First-principles data

* copper (Cu) [Fm-3m], Mo impurity on the (111) surface, unreconstructed, with the B step (close-packed, with a triangular microfacet), on the vicinal (332) surface with terraces 11.7 Å wide, one Mo per 7.6 Å of step, with Mo attached to the step as an adatom: PBEsol Δz above the unrelaxed step-edge atoms -0.10 Å, lateral distance from the unrelaxed step edge (positive towards the lower terrace) 2.16 Å, shortest Mo-Cu interatomic distance 2.49 Å